Simulation summary

compound  case  functional  remark  enthalpy change from the free reactants at 298 K [kJ/mol]
intermediate of the gas-phase ligand exchange Hf(N(CH3)2)4 + AlH3 → HfH(N(CH3)2)3 + AlH2(N(CH3)2)  S = 0, new bonds formed and old bonds not yet broken  PBE0-D3(BJ)//ωB97X-D3(BJ)  not checked against measurements  -167.1